Zr$_{3}$VF$_{15}$ [R$\bar{3}$c] / r²SCAN+U / net spin moment: 0.1 μ_B/atom
potassium nonachlorodimolybdate(III) [P6$_{3}$/m] / r²SCAN+U+rVV10 / net spin moment: 0.0 μ_B/atom
La$_{5}$Zn$_{2}$Ge [I4/mcm] / r²SCAN / net spin moment: 0.1 μ_B/atom
ZrMnB4 [Pbam] / r²SCAN / net spin moment: 0.0 μ_B/atom
UTe4Br5 [P-1, No. 2] / r²SCAN+rVV10 / net spin moment: 0.0 μ_B/atom
MnSn$_{2}$O$_{2}$Br$_{2}$ [C2/m] / r²SCAN+U+rVV10 / net spin moment: 0.0 μ_B/atom
Gd$_{2}$Co$_{2}$Hg [Cmmm] / r²SCAN / net spin moment: 2.5 μ_B/atom
Nb$_{6}$Ni$_{7}$ [R$\bar{3}$m] / r²SCAN / net spin moment: 0.0 μ_B/atom
Y$_{5}$Co$_{2}$Si [I4/mcm] / r²SCAN / net spin moment: 0.0 μ_B/atom
BaSrCuAl [R3m] / r²SCAN+rVV10 / net spin moment: 0.1 μ_B/atom
MnCr$_{2}$RuO$_{8}$ [Cmmm] / r²SCAN+U / net spin moment: 0.0 μ_B/atom
KOsH$_{2}$Br$_{8}$ [P$\bar{1}$] / r²SCAN+rVV10 / net spin moment: 0.0 μ_B/atom
US2I2 [C2/m, No. 12] / r²SCAN+rVV10 / net spin moment: 0.0 μ_B/atom
TiNb3 [Fm-3m] / r²SCAN / net spin moment: 0.3 μ_B/atom
RaMn(PO$_{4}$)$_{2}$ [C2/m] / r²SCAN+U / net spin moment: 0.0 μ_B/atom
Th$_{2}$PuS$_{3}$ [C2/m] / r²SCAN / net spin moment: 0.0 μ_B/atom
GdRu$_{4}$B$_{4}$ [I4$_{1}$/acd] / r²SCAN / net spin moment: 0.0 μ_B/atom
Ag$_{3}$(PO$_{4}$)$_{2}$ [P$\bar{1}$] / r²SCAN / net spin moment: 0.0 μ_B/atom
KAgMnBr$_{6}$ [P312] / r²SCAN+U+rVV10 / net spin moment: 0.0 μ_B/atom
Ti$_{5}$Co$_{6}$Ni [Immm] / r²SCAN / net spin moment: 0.5 μ_B/atom
Sc$_{13}$Hf$_{3}$ [Amm2] / r²SCAN / net spin moment: 0.4 μ_B/atom
K$_{3}$NpSb$_{2}$Se$_{6}$ [C2/m] / r²SCAN+rVV10 / net spin moment: 0.0 μ_B/atom
TiCu$_{2}$ [I4/mmm] / r²SCAN / net spin moment: 0.0 μ_B/atom
Na$_{2}$Pa$_{2}$PuSe$_{6}$ [C2/m] / r²SCAN+rVV10 / net spin moment: 0.7 μ_B/atom